Task: estimate the r2SCAN result for the recoil ejection of HfF from the surface of amorphous HfO2 with 6.7 OH per nm², then with OH replaced by F at 5.0 per nm² (HfF kicked collectively along the outward normal, 3 Hf–O + 2 Hf–F bonds to the surface, Hf depth 1.91 Å below the top atom, cell area 1.19 nm², 0 K) (remark: a learned potential made the glass).
Answer: average net atomic charge (Bader) per O atom bonded to it before the recoil is applied -1.27 e